{"compound": "RhTaO4", "space_group": "P2/c", "system": "(001) surface, 7.7 Å film", "method": "HSE", "ionization energy [eV]": 6.8}